First-principles data

bare β-Si3N4 (0001) surface, Ru atom (bonded to 7 C, and to N and Si of the surface) of intact adsorbed RuCp2, adsorbed at an areal density of 0.67/nm² | HSE06 ΔSCF on r2SCAN+rVV10 geometries (remark: its lab check passed, but had no case like this; the surface is metastable, as it has a lower form; partly dissociated, with a bond stretched by over 18%; its calibration, in a metal, may not carry over; less sure, as electrons probably drifted into a level that the hole pulls down; less sure for a transition metal in a compound) | core-level Ru 3d5/2 binding energy (from the vacuum level of the adsorbate-free surface, calibrated to one measured line) 286.71 eV
pristine Ru(0001), surface Ru atom (bonded to 9 Ru, and to C and Hf of the adsorbate; 0.1 Å above the adsorbate-free surface's top heavy atom) beside intact adsorbed HfCp2Cl2, adsorbed at an areal density of 0.99/nm² | r2SCAN ΔSCF on r2SCAN+rVV10 geometries (remark: its lab check passed, but had no case like this; partly dissociated, with a bond stretched by over 18%) | core-level Ru 3d5/2 binding energy (from the Fermi level, calibrated to one measured line) 279.65 eV | core-level Ru 3d5/2 binding-energy shift (relative to the substrate's own line) -0.34 eV | initial-state part of the Ru 3d5/2 shift (relative to the substrate's own line) -0.33 eV | final-state (screening) part of the Ru 3d5/2 shift (relative to the substrate's own line) -0.01 eV
bare RuAl(110), surface Ru atom (bonded to H, 6 Al and 4 Ru; level with the adsorbate-free surface's top heavy atom) beside intact adsorbed dicobalt hexacarbonyl tert-butylacetylene, coverage 1.00 per nm² | PBEsol ΔSCF on r2SCAN+rVV10 geometries (remark: its lab check passed, but had no case like this; partly dissociated, with a bond stretched by over 18%; its calibration, in a metal, may not carry over; at best metastable, as a reacted form is lower) | core-level Ru 3d5/2 binding energy (from the Fermi level, calibrated to one measured line) 278.60 eV